First-principles data

MnCo2Ni2 (C2/m) by MACE-MPA-0 (machine-learned potential) (remark: doubtful: the cell and its end members may not have kept one structure) => mixing energy relative to MnNi4 and MnCo4 in the I4/m structure 8.533 meV per atom
Ni3CoMn (Cm) by LDA (remark: doubtful: it includes the strain energy of another functional's geometry) => mixing energy relative to MnNi4 and MnCo4 in the I4/m structure 31.07 meV per atom